Simulation summary

Al6As6GaN (Cm, #8), cell parameters taken from GaAl6NP6; mTASK; calculated Eg: 1.4 eV
Bi2S3 (bismuth sulphide) (P2_1/c, #14); r²SCAN; calculated Eg: 0.9 eV [lab value: Bi2S3 (orthorhombic, Pnma): band gap = 1.3 eV]